First-principles data

Task: estimate the PBEsol result for Ca₆SeTeS₄ (C2, No. 5).
Answer: isotropic shear modulus μ (Hill approximation) 36.38 GPa, E_Hill 89.33 GPa, alloy formation enthalpy from the C2/m parent compounds Ca₆SeTe₅ and Ca₆SeS₅ 30.53 meV/atom, Poisson's ratio from the Hill-averaged bulk and shear moduli 0.228, longitudinal acoustic velocity (polycrystalline average) 5.617 km/s and S-wave velocity of the polycrystalline material 3.336 km/s

Q: What does SOGGA give for the (11-20) surface of AgAl7 (R-3m) (4.3 Å film)?
A: The workfunction is 4.23 eV.

Task: estimate the PET-OMAD-S (machine-learned potential) result for Ag2In4AsPTe4 (C222).
Answer: compression modulus 47 GPa

Q: What does HSE06 give for a neutral Ba vacancy (site 1 of 2) in Ba3YSb2O9 (P-3m1) (30-atom cell)?
A: The density of electronic states g(E) within roughly 0.4 eV on either side of the Fermi level is 0.000 states/eV per atom.

Q: What does SevenNet-l3i5 (machine-learned potential) give for a (010)-oriented surface of AlNbO₄ (aluminum niobium oxide) (P2₁2₁2, No. 18) (7.4 Å film)?
A: The surface energy σ is 1.07 J m-2.

Q: What does HSE06 give for a Li substitutional on Mg (Li_Mg) (site 1 of 2) in MgBiO₃ (magnesium bismuth oxide) (R3, No. 146) (1 in 8) (remark: doubtful: it includes the strain energy of another functional's geometry)?
A: The ΔE_sub is 3.16 eV.

Task: estimate the HSE06 result for the Mn-Au-Sn compound MnAu₂Sn₆ (Immm, No. 71).
Answer: density of electronic states g(E) within roughly 0.2 eV on either side of the Fermi level 0.355 states/eV per atom, spin polarisation in the vicinity of the Fermi level 2.95 % and maximum atom-resolved spin moment 4.193 μ_B

Task: estimate the PBEsol result for a neutral vacancy on the S sublattice (V_S) in ordered GeS₀.₅Te₀.₅ (Cc, No. 9) (32-atom cell).
Answer: average outward displacement of the defect's nearest neighbors -0.796 angstrom and largest displacement magnitude among host-lattice atoms 3.008 angstrom